Simulation summary

With r2SCAN on HSE06 geometries, we obtain for a substitutional Ti impurity at the Hf site adjacent to a substitutional Al impurity at the Hf site (Ti<sub>Hf</sub>–Al<sub>Hf</sub>) in ordered Hf<sub>0.5</sub>Zr<sub>0.5</sub>O<sub>2</sub> (Pc) (polar orthorhombic phase, Hf and Zr in alternate (001) planes, charge -2, spin 1/2, about C1 symmetry, nucleus: Ti with 6 O at 1.98 to 2.19 Å, part of the defect and with the most spin) (remark: transition-metal guests' couplings missed their lab check; much of the isotropic part may be the PAW potential's error; the orbital term is left out, and may be large; in a test radical the isotropic part was over 25% off the all-electron value) a ⁴⁷Ti isotropic hyperfine coupling constant of 19.7 MHz. With r2SCAN on HSE06 geometries, we obtain for a substitutional Mg impurity at the Ti site adjacent to a substitutional F impurity at the O site (Mg<sub>Ti</sub>–F<sub>O</sub>) in rutile (TiO<sub>2</sub>) (charge 0, spin 1/2, about C1 symmetry, nucleus: Ti with 5 O at 1.81 to 2.06 Å and 1 F at 2.09 Å, 2.06 Å from the atom with the most spin) (remark: this charge is never the stable one; in a test radical the isotropic part was over 25% off the all-electron value) a ⁴⁷Ti isotropic hyperfine coupling constant of 5.20 MHz and an A<sub>dip</sub>(⁴⁷Ti) (A∥ = A<sub>iso</sub> + 2A_dip) of -0.26 MHz. Calculations on Si on Al's site next to Ti on Al's site in wurtzite AlN (P63mc) (charge -1, spin 3/2, about C1 symmetry, nucleus: Ti with 4 N at 2.07 to 2.24 Å, part of the defect and with the most spin) with HSE (remark: transition-metal guests' couplings missed their lab check; much of the isotropic part may be the PAW potential's error; the orbital term is left out, and may be large) yield a ⁴⁷Ti isotropic hyperfine coupling constant of 10.7 MHz. With r2SCAN on HSE06 geometries, we obtain for Na on Mg's site next to Ti on Mg's site in MgO (Fm-3m) (charge 0, spin 1/2, about Cs symmetry, nucleus: Ti with 6 O at 1.98 to 2.12 Å, part of the defect and with the most spin) (remark: transition-metal guests' couplings missed their lab check; much of the isotropic part may be the PAW potential's error; the orbital term is left out, and may be large; in a test radical the isotropic part was over 25% off the all-electron value) a ⁴⁷Ti isotropic hyperfine coupling constant of 26.7 MHz. Calculations on a substitutional Co impurity at the Ti site (Co<sub>Ti</sub>) in antiferrodistortive SrTiO<sub>3</sub> (charge +1, spin 1, about C1 symmetry, nucleus: Ti with 6 O at 1.84 to 2.11 Å, 3.96 Å from the atom with the most spin) with DD-PBE0 on HSE06 geometries (remark: hardly checked against measurements for such a metal; a lower, rearranged state exists; some of the distortion may be the host's own) yield a ⁴⁷Ti isotropic hyperfine coupling constant of 0.11 MHz and an A<sub>dip</sub>(⁴⁷Ti) (A∥ = A<sub>iso</sub> + 2A_dip) of 0.28 MHz. Calculations on a substitutional Ti impurity at the Hf site (Ti<sub>Hf</sub>) in HfSiO<sub>4</sub> (I4<sub>1</sub>/amd) (charge +1, spin 1/2, about C1 symmetry, nucleus: Ti with 7 O at 1.93 to 2.23 Å, part of the defect, 2.82 Å from the atom with the most spin) with HSE (remark: transition-metal guests' couplings missed their lab check) yield a ⁴⁷Ti isotropic hyperfine coupling constant of 1.18 MHz and an A<sub>dip</sub>(⁴⁷Ti) (A∥ = A<sub>iso</sub> + 2A_dip) of -0.14 MHz. With DD-PBE0 on HSE06 geometries, we obtain for a substitutional Ti impurity at the Hf site adjacent to a substitutional Mg impurity at the Hf site (Ti<sub>Hf</sub>–Mg<sub>Hf</sub>) in monoclinic HfO<sub>2</sub> (charge -1, spin 1/2, about C1 symmetry, nucleus: Ti with 7 O at 1.78 to 2.40 Å, part of the defect, 4.2 Å from the atom with the most spin) (remark: transition-metal guests' couplings missed their lab check; this charge is never the stable one) a ⁴⁷Ti isotropic hyperfine coupling constant of -0.04 MHz and an A<sub>dip</sub>(⁴⁷Ti) (A∥ = A<sub>iso</sub> + 2A_dip) of -0.05 MHz. Calculations on interstitial O adjacent to a substitutional Ti impurity at the Si site (O<sub>i</sub>–Ti<sub>Si</sub>) in 4H-SiC (P6<sub>3</sub>mc) (4H polytype, charge +1, spin 1/2, on the quasi-cubic site of Si, about Cs symmetry, nucleus: Ti with 1 O at 1.93 Å and 5 C at 1.97 to 2.83 Å, part of the defect, 2.35 Å from the atom with the most spin) with DD-PBE0 on HSE06 geometries (remark: transition-metal guests' couplings missed their lab check; much of the isotropic part may be the PAW potential's error; the orbital term is left out, and may be large) yield a ⁴⁷Ti isotropic hyperfine coupling constant of 11.5 MHz. Calculations on a substitutional Zn impurity at the Ga site adjacent to a substitutional Ti impurity at the Ga site (Zn<sub>Ga</sub>–Ti<sub>Ga</sub>) in β-Ga<sub>2</sub>O<sub>3</sub> (C2/m) (charge +1, spin 1/2, on the Ga site with 4 O at a mean 1.84 Å and the Ga site with 6 O at a mean 2.00 Å, about C1 symmetry, nucleus: Ti with 6 O at 1.81 to 2.14 Å, part of the defect, 4.65 Å from the atom with the most spin) with DD-PBE0 on HSE06 geometries (remark: transition-metal guests' couplings missed their lab check) yield a ⁴⁷Ti isotropic hyperfine coupling constant of -0.05 MHz and an A<sub>dip</sub>(⁴⁷Ti) (A∥ = A<sub>iso</sub> + 2A_dip) of -0.04 MHz.